Within r²SCAN ΔSCF on r²SCAN+rVV10 geometries, a C atom (bonded to 3 H and C) of intact adsorbed EtCOOH on pristine Mo(110) (coverage 0.89 × 10¹⁴ cm⁻²) (remark: its lab check passed, but had no case like this) is found to have a core-level C 1s binding energy (from the Fermi level, calibrated to one measured line) of 284.75 eV. H adatom on Ir(111) precovered with 5.8 CH3C per nm² (supercell area of 1.03 nm²) was studied in rev-vdW-DF2 (remark: this method missed its lab check on clean surfaces), where its formation energy (against H2(g)) equals -0.42 eV and its change in adsorption energy from the clean surface (positive if weaker) equals 0.08 eV.